First-principles data

HSE06 predicts that a gallium–carbon defect pair (GaAl–CN) in wurtzite AlN (charge +1, spin 1, about C1 symmetry, nucleus: N with 4 Al at 1.86 to 1.91 Å, 3.07 Å from the atom with the most spin) has an isotropic ¹⁴N hyperfine coupling a of 2.42 MHz, an axial ¹⁴N hyperfine coupling b (A∥ = a + 2b) of 1.87 MHz, a quadrupole coupling eQVzz/h of ¹⁴N of 0.44 MHz, a field-gradient asymmetry η of 0.27, a net spin on the atom (in its Voronoi cell) of 0.064 electrons and a net s spin on the atom (in its PAW sphere) of 0.003 electrons. DD-PBE0 on HSE06 geometries gives F on N's site next to Li on Ga's site in wurtzite GaN (space group P63mc) (charge +1, spin 1/2, about Cs symmetry, nucleus: N with 4 Ga at 1.94 to 1.95 Å, 3.0 Å from the atom with the most spin) an isotropic ¹⁴N hyperfine coupling a of 3.01 MHz, an axial ¹⁴N hyperfine coupling b (A∥ = a + 2b) of 2.92 MHz, a quadrupole coupling eQVzz/h of ¹⁴N of 0.44 MHz and a net spin on the atom (in its Voronoi cell) of 0.052 electrons. r2SCAN on HSE06 geometries gives a vacancy–silicon defect pair (VB–SiB) in h-BN (space group P6₃/mmc) (at the measured lattice, charge -1, spin 1/2, about C1 symmetry, nucleus: N with 2 B at 1.42 to 1.58 Å and 1 Si at 1.64 Å, part of the defect, 2.81 Å from the atom with the most spin) (remark: in a test radical the isotropic part was over 25% off the all-electron value) an isotropic ¹⁴N hyperfine coupling a of -0.39 MHz and an axial ¹⁴N hyperfine coupling b (A∥ = a + 2b) of 0.49 MHz.